Calculated properties

Task: estimate the HSE06 on r2SCAN geometries result for a Zn atom (bonded to 4 O at 1.92 to 2.22 Å) in amorphous In-Ga-Zn oxide (In:Ga:Zn = 2:3:1) (defect-free, quenched sample 2) (remark: such values missed their lab check; a learned potential made the glass).
Answer: ⁶⁷Zn quadrupole coupling C_Q (eQV_zz/h) 33.4 MHz

Q: What does r2SCAN meta-GGA give for a Zn atom (neighbours O at 1.92, 1.94 and 1.96 Å; H at 1.72 Å; nearest metal Zn at 2.87 Å; 1.72 Å from the defect) at an O vacancy holding one H (charge +1; as H on metal; the missing O was bonded to 2 In and 2 Zn; nearest metals Zn at 1.8 Å, Zn at 1.9 Å, In at 2.2 Å, In at 2.6 Å and Ga at 3.4 Å) in amorphous indium gallium zinc oxide with an atomic ratio of In:Ga:Zn = 2:1:2 (remark: such values missed their lab check; a learned potential made the glass)?
A: The ⁶⁷Zn quadrupole coupling C_Q (eQV_zz/h) is 21.0 MHz and the quadrupole asymmetry parameter η is 0.57.